First-principles data

| Formula | Symmetry | Theory | Result |
|---|---|---|---|
| BiAsS₃ | Pnma | r2SCAN+rVV10 | mean Bi Bader volume 22.5 Å³; mean As Bader volume 19.9 Å³; mean S Bader volume 27.2 Å³ |
| Hf2ON2 | P1 | r2SCAN meta-GGA | stiffness coefficient c44 110 GPa; stiffness coefficient c55 104 GPa; stiffness coefficient c66 106 GPa; stiffness coefficient c14 -1.6 GPa; stiffness coefficient c15 -0.6 GPa; stiffness coefficient c16 2.0 GPa |